{"formula": "bare Ru(0001) versus hydroxylated monoclinic ZrO2(-111), with 4.5 bridging OH per nm²", "case": "initial uptake of tricarbonyl(trimethylenemethane)ruthenium after the inhibitor acetic acid (100 Pa; a full layer wherever it stays), precursor at 10 Pa", "xc": "transition-state theory on rev-vdW-DF2//r2SCAN+rVV10 (no better than guessing on published processes)", "remark": "this method missed its lab check on sticking probabilities; first steps on ideal surfaces, not a film's selectivity; this approach missed its lab check on selectivity; uptake on Ru(0001) is rough; uptake on ZrO2 may be too low", "log10 of the ratio of the uptake rate on Ru(0001) to that on ZrO₂ at 150 °C": -5.6, "log10 of the ratio of the uptake rate on Ru(0001) to that on ZrO₂ at 250 °C": -4.6, "log10 of the ratio of the uptake rate on Ru(0001) to that on ZrO₂ at 350 °C": -4.0}